First-principles data

compound, system, theory, smallest-magnitude principal value of the ¹³C hyperfine tensor [MHz], intermediate-magnitude principal value of the ¹³C hyperfine tensor [MHz], largest-magnitude principal component of the carbon-13 HFC tensor [MHz], core-polarization contribution to the ¹³C isotropic hyperfine coupling constant [MHz]
3C-silicon carbide, "Al–B defect pair (AlSi–BSi), 3C polytype, charge -1, spin 1/2, about Cs symmetry, nucleus: C with 4 Si at 1.88 to 1.89 Å, 2.97 Å from the atom with the most spin, mean of 2 alike", hybrid DFT (HSE06), 2.45, 2.82, 15.9, -4.83